DFT results

* ZrSiTe (space group P4/nmm), r2SCAN structure: HSE06 + Boltzmann transport with a constant mean free path (remark: the same calculation in r2SCAN missed its lab check; without dispersion, so weakly bound layers or chains may lie too far apart; so anisotropic that a polycrystal's value can lie far from the mean) single-band carrier concentration at 295 K from the absolute value of the mean R$_H$ 0.676 ×10²² cm⁻³, carrier Hall mobility normalised to a mean free path of 1 nm at 295 K 3.12 cm² V⁻¹ s⁻¹
* Mg4Rh7P6 (space group Im-3m), r2SCAN structure: LAK + Boltzmann transport with a constant mean free path (remark: the same calculation in r2SCAN missed its lab check) single-band carrier concentration at 295 K from the absolute value of the mean R$_H$ 0.577 ×10²² cm⁻³, carrier Hall mobility normalised to a mean free path of 1 nm at 295 K 3.47 cm² V⁻¹ s⁻¹
* PdSb2 (space group Pa-3), r2SCAN structure: r2SCAN + SOC + Boltzmann transport with a constant mean free path (remark: the same calculation in r2SCAN missed its lab check) single-band carrier concentration at 295 K from the absolute value of the mean R$_H$ 0.603 ×10²² cm⁻³, carrier Hall mobility normalised to a mean free path of 1 nm at 295 K 3.11 cm² V⁻¹ s⁻¹
* alpha-MoSi2 (space group I4/mmm), r2SCAN structure: PBEsol + Boltzmann transport with a constant mean free path (remark: the same calculation in r2SCAN missed its lab check) single-band carrier concentration at 295 K from the absolute value of the mean R$_H$ 1.35 ×10²² cm⁻³, carrier Hall mobility normalised to a mean free path of 1 nm at 295 K 0.872 cm² V⁻¹ s⁻¹
* orthorhombic Ni2 Se1 Ta1 Te1 (space group Pnma), r2SCAN cell and atomic positions, with c > a > b: r2SCAN + Boltzmann transport with a constant mean free path (remark: this method missed its lab check; without dispersion, so weakly bound layers or chains may lie too far apart; so anisotropic that a polycrystal's value can lie far from the mean; numerically unsure, as it hardly conducts in one direction) single-band carrier concentration at 295 K from the absolute value of the mean R$_H$ 1.72 ×10²² cm⁻³
* BaCd (space group Pm-3m), r2SCAN structure: HSE06 + Boltzmann transport with a constant mean free path (remark: the same calculation in r2SCAN missed its lab check) single-band carrier concentration at 295 K from the absolute value of the mean R$_H$ 3.17 ×10²² cm⁻³, carrier Hall mobility normalised to a mean free path of 1 nm at 295 K 1.21 cm² V⁻¹ s⁻¹
* tetragonal H2 Hf2 Pd1 (space group I4/mmm), r2SCAN-optimized geometry: LAK + Boltzmann transport with a constant mean free path (remark: the same calculation in r2SCAN missed its lab check) single-band carrier concentration at 295 K from the absolute value of the mean R$_H$ 7.90 ×10²² cm⁻³, carrier Hall mobility normalised to a mean free path of 1 nm at 295 K 0.929 cm² V⁻¹ s⁻¹
* monoclinic tungsten diphosphide, r²SCAN geometry, b < c < a setting: LAK + Boltzmann transport with a constant mean free path (remark: the same calculation in r2SCAN missed its lab check; so anisotropic that a polycrystal's value can lie far from the mean) single-band carrier concentration at 295 K from the absolute value of the mean R$_H$ 2.04 ×10²² cm⁻³, carrier Hall mobility normalised to a mean free path of 1 nm at 295 K 1.11 cm² V⁻¹ s⁻¹